Formula  Symmetry  Case  Theory  Remark  Result
rhombohedral calcium lutetium chromium oxide (CaLu₂CrO₆)  R3̄, No. 148  lattice parameters set to CaLa₂CrO₆ values  DFT (PBE)  -  DOS near E_F (about ±0.2 eV) 0.543 states/eV per atom; spin polarization near E_F 100 %; maximum spin magnetic moment on a single atom 1.815 Bohr magnetons
trigonal TiSeTe  P3̄m1, No. 164  under biaxial strain of +1% in the (0001) plane  PBE+D3(BJ)  -  DOS near E_F (about ±0.2 eV) 0.451 states/eV per atom; E(ε) − E(0) 1.072 meV per atom; average in-plane stress (tensile positive) 1.018 GPa
rhombohedral bismuth tantalum sulfide (BiTaS₂)  R3̄m, No. 166  -  DFT-LDA  -  DOS near E_F (about ±0.2 eV) 0.657 states/eV per atom; mean Fermi speed 4.288 10⁵ m/s
cubic intermetallic CuCd  Pm3̄m, No. 221  under biaxial strain of +0.5% in the (001) plane  optB88-vdW  -  DOS near E_F (about ±0.2 eV) 0.265 states/eV per atom; mean Fermi speed 14.18 10⁵ m/s; E(ε) − E(0) 0.288 meV per atom; average in-plane stress (tensile positive) 0.436 GPa
cubic intermetallic Sn₃Bi₂  Pn3̄m, No. 224  at 2 GPa  DFT (PBEsol)  doubtful: the k-mesh, or the interpolation on it, may be too coarse  DOS near E_F (about ±0.2 eV) 0.302 states/eV per atom
Zr6TiTe2  P-62m  on the lattice of Zr6NiTe2  DFT-LDA  -  DOS near E_F (about ±0.2 eV) 0.743 states/eV per atom
hexagonal intermetallic CoCd  P6̄m2, No. 187  lattice parameters set to CoZn values  DFT (PBE)  -  DOS near E_F (about ±0.2 eV) 1.144 states/eV per atom; mean Fermi speed 2.511 10⁵ m/s; spin polarization near E_F -55.21 %; maximum spin magnetic moment on a single atom 1.098 Bohr magnetons
hexagonal intermetallic RuPt  P6̄m2, No. 187  at 8 GPa  r2SCAN meta-GGA  -  DOS near E_F (about ±0.2 eV) 1.291 states/eV per atom; mean Fermi speed 3.778 10⁵ m/s